At the r²SCAN level, HfTi2SiC4 (space group P3m1, #156) ((0001) biaxial strain, ε_∥ = +1.6%, ε_⊥ = 0) shows a mean distance to the nearest neighbour of 2.004 Å, a shortest distance from Si to its first shell of neighbours of 1.858 Å and a longest distance from Si to its first shell of neighbours of 2.045 Å.
At the r²SCAN level, Rh2AgIn (space group P4/mmm) (on the lattice of Rh2ZnIn) shows a mean distance to the nearest neighbour of 2.675 Å and a mean distance from the Ag site to its 8 nearest neighbours of 2.694 Å.
At the r²SCAN level, beta1-Ni3Si (sheared by +2.25% between the [110] and [001] axes) shows a mean distance to the nearest neighbour of 2.430 Å, a shortest distance from Si to its first shell of neighbours of 2.430 Å and a longest distance from Si to its first shell of neighbours of 2.469 Å.
At the r²SCAN level, Na2In2OSe3 (space group C2, #5) (in the Na2Ga2OSe3 lattice) shows a mean distance to the nearest neighbour of 2.275 Å and a mean distance from the In site to its first shell of neighbours of 2.054 Å.
According to r²SCAN, Cs2CoS2F (space group P-3m1) (+2.25% uniaxial strain along [0001], other dimensions held) has a mean distance to the nearest neighbour of 2.657 Å, a shortest distance from F to its first shell of neighbours of 2.930 Å and a longest distance from F to its first shell of neighbours of 2.930 Å.
At the r²SCAN level, Ca2LaTaO6 (space group C2/m, #12) (sheared by +3.38% between the [100] and [010] axes) shows a mean distance to the nearest neighbour of 2.099 Å, a shortest distance from Ca to its first shell of neighbours of 2.334 Å and a longest distance from Ca to its first shell of neighbours of 2.477 Å.
According to GGA-PBEsol, TiTe (space group Pnma, #62) (in the ZrTe lattice) has a mean distance to the nearest neighbour of 2.782 Å and a mean distance from the Ti site to its 8 nearest neighbours of 2.983 Å.
At the r²SCAN level, Ti2RhZn (space group Fm-3m, #225) (in the Sc2RhZn lattice) shows a mean distance to the nearest neighbour of 2.830 Å and a mean distance from the Ti site to its 8 nearest neighbours of 2.830 Å.
According to HSE, Cs4Au4Se2TeS (space group Imm2, #44) (in the Rb4Au4Se2TeS lattice) has a mean distance to the nearest neighbour of 2.776 Å and a mean distance from the Cs site to its first shell of neighbours of 3.843 Å.
At the r²SCAN level, TaW2MoAs4 (space group Amm2) (on the lattice of TaW2MoP4) shows a mean distance to the nearest neighbour of 2.468 Å and a mean distance from the As site to its 6 nearest neighbours of 2.474 Å.
At the r²SCAN level, LaGe2 (space group I4_1/amd, #141) (in the LaSi2 lattice) shows a mean distance to the nearest neighbour of 2.612 Å and a mean distance from the Ge site to its 3 nearest neighbours of 2.407 Å.
According to r²SCAN, W2MoSi (space group P4_2/mmc, #131) (in the V2MoSi lattice) has a mean distance to the nearest neighbour of 2.440 Å and a mean distance from the W site to its 14 nearest neighbours of 2.764 Å.
At the r²SCAN level, Mo4Pt3Cu (space group Cmm2, #35) (in the Mo4Pt3Ag lattice) shows a mean distance to the nearest neighbour of 2.724 Å and a mean distance from the Cu site to its 12 nearest neighbours of 2.784 Å.
According to r²SCAN, In4GaAl3As8 (space group I-4m2, #119) (in the In4GaAl3Sb8 lattice) has a mean distance to the nearest neighbour of 2.717 Å and a mean distance from the As site to its 4 nearest neighbours of 2.754 Å.
At the r²SCAN level, Ru2RhCo (space group P2/m, #10) (in the Ru2RhPt lattice) shows a mean distance to the nearest neighbour of 2.699 Å and a mean distance from the Co site to its 12 nearest neighbours of 2.704 Å.
According to r²SCAN, HfCu3S4 (space group I-42m, #121) (in the TiCu3S4 lattice) has a mean distance to the nearest neighbour of 2.270 Å and a mean distance from the Hf site to its 4 nearest neighbours of 2.388 Å.
At the r²SCAN level, Si7C (space group Pmm2, #25) ([010] axis strained by +2.4%, remaining dimensions unchanged) shows a mean distance to the nearest neighbour of 2.155 Å, a shortest distance from Si to its first shell of neighbours of 1.956 Å and a longest distance from Si to its first shell of neighbours of 2.447 Å.
At the HSE level, BaAl2SiSe6 (space group P1, #1) ((010) biaxial strain, ε_∥ = +2.4%, ε_⊥ = 0) shows a mean distance to the nearest neighbour of 2.438 Å, a shortest distance from Ba to its first shell of neighbours of 3.472 Å and a longest distance from Ba to its first shell of neighbours of 4.148 Å.
According to r²SCAN, V4CN (space group P-3m1, #164) (in the Ta4CN lattice) has a mean distance to the nearest neighbour of 2.085 Å and a mean distance from the V site to its 3 nearest neighbours of 2.085 Å.
According to r²SCAN, Hf4CoSi (space group I422) (on the lattice of Ta4CoSi) has a mean distance to the nearest neighbour of 2.580 Å and a mean distance from the Hf site to its 15 nearest neighbours of 2.996 Å.
According to r²SCAN, Mg4SnSe2Te3 (space group R3m) (+2% biaxial strain in the (0001) plane, other dimensions held) has a mean distance to the nearest neighbour of 2.944 Å, a shortest distance from Te to its first shell of neighbours of 2.972 Å and a longest distance from Te to its first shell of neighbours of 3.169 Å.
According to r²SCAN, LuBS3 (space group C2/m, #12) (in the LaBS3 lattice) has a mean distance to the nearest neighbour of 2.077 Å and a mean distance from the Lu site to its 8 nearest neighbours of 2.985 Å.
At the r²SCAN level, C54 TiSi2 ((001) biaxial strain, ε_∥ = -3.6%, ε_⊥ = 0) shows a mean distance to the nearest neighbour of 2.503 Å, a shortest distance from Ti to its first shell of neighbours of 2.520 Å and a longest distance from Ti to its first shell of neighbours of 2.677 Å.
According to r²SCAN, full-Heusler MnRh2Ti (in the MnRh2Ga lattice) has a mean distance to the nearest neighbour of 2.607 Å and a mean distance from the Ti site to its 8 nearest neighbours of 2.607 Å.
According to HSE, Zn2HfO4 (space group C2/m) (+1% biaxial strain in the (010) plane, other dimensions held) has a mean distance to the nearest neighbour of 1.965 Å, a shortest distance from Zn to its first shell of neighbours of 1.917 Å and a longest distance from Zn to its first shell of neighbours of 2.070 Å.
At the HSE level, ScNbO4 (space group C2/m, #12) ((001) biaxial strain, ε_∥ = +2.4%, ε_⊥ = 0) shows a mean distance to the nearest neighbour of 1.944 Å, a shortest distance from Nb to its first shell of neighbours of 1.793 Å and a longest distance from Nb to its first shell of neighbours of 2.316 Å.
According to r²SCAN, Sb (space group I4/mmm, #139) (remark: doubtful: the k-mesh, or the interpolation on it, may be too coarse) has a mean distance to the nearest neighbour of 3.118 Å, a lattice constant a of 3.118 Å and a lattice constant c of 5.748 Å.
At the r²SCAN level, AuAs (space group P-3m1) (on the lattice of PtAs) shows a mean distance to the nearest neighbour of 2.392 Å and a mean distance from the Au site to its 3 nearest neighbours of 2.453 Å.
At the r²SCAN level, Y6AlSn (space group P4/mmm, #123) (in the Sc6AlSn lattice) shows a mean distance to the nearest neighbour of 3.138 Å and a mean distance from the Y site to its 12 nearest neighbours of 3.160 Å.
At the r²SCAN level, Ba2ZnO2Br2 (space group C2/m, #12) (in the Sr2ZnO2Br2 lattice) shows a mean distance to the nearest neighbour of 2.361 Å and a mean distance from the Ba site to its 3 nearest neighbours of 2.525 Å.
At the r²SCAN level, ZrPtGe (space group P-62m, #189) (in the ZrNiGe lattice) shows a mean distance to the nearest neighbour of 2.542 Å and a mean distance from the Pt site to its 12 nearest neighbours of 2.803 Å.
At the r2SCAN+rVV10 level, Si2Se3 (space group R-3m) (on the lattice of Ge2Se3) shows a mean distance to the nearest neighbour of 2.549 Å and a mean distance from the Si site to its 6 nearest neighbours of 2.595 Å.